Simulation summary

formula  functional  remark  segregation energy relative to the most stable site in bulk Rh (negative = favourable) [eV]
Ca diffusion along the Σ5 (210)[001] symmetric tilt grain boundary in fcc Rh  PBEsol  the same calculation in r2SCAN missed its lab check  -1.93